First-principles data

low-density amorphous InGaZnO4 (4.75 g/cm³), In atom (bonded to 4 O; 3.81 Å from the defect) at interstitial H (charge +1; as a hydroxyl; nearest metals Ga at 2.4 Å, In at 2.7 Å, Zn at 2.9 Å, In at 2.9 Å and Zn at 3.2 Å)
functional: HSE06 on r²SCAN geometries
remark: such values missed their lab check, which had only other elements; a learned potential made the glass
¹¹⁵In nuclear quadrupole coupling constant (C_Q): -358 MHz